When the Rhᵢ defect in 4H-silicon carbide (4H polytype, charge 0, spin 1/2, about C1 symmetry, nucleus: Si with 4 C at 1.85 to 2.03 Å and 1 Rh at 2.26 Å, 1.97 Å from the atom with the most spin) is calculated with HSE06, the Voronoi spin population of the atom is 0.003 electrons, the l = 0 projected spin population in the atom's PAW sphere is -0.002 electrons, the Np↑ − Np↓ in the atom's PAW sphere is -0.006 electrons and the d contribution to the site's PAW-sphere spin magnetisation is 0.008 electrons.